Simulation summary

| formula | symmetry | method | result |
|---|---|---|---|
| Cs2TaSBr5 | I4mm, no. 107 | PET-OMat-S+D3(BJ) (machine-learned potential) | G_VRH 6.58 GPa; VRH-averaged elastic modulus E 16.85 GPa; single-crystal elastic constant C11 26.34 GPa; single-crystal elastic constant C12 5.05 GPa; single-crystal elastic constant C13 8.74 GPa; single-crystal elastic constant C33 17.86 GPa |
| RbCa2TaO5 | Immm, no. 71 | SevenNet-l3i5 (machine-learned potential) | G_VRH 56.82 GPa; VRH-averaged elastic modulus E 145.3 GPa; Poisson's ratio (Voigt–Reuss–Hill average) 0.279; aggregate compressional wave velocity VP 5.957 km s⁻¹; transverse elastic wave velocity in the polycrystal 3.298 km s⁻¹; Debye temperature from elastic constants 442.9 K |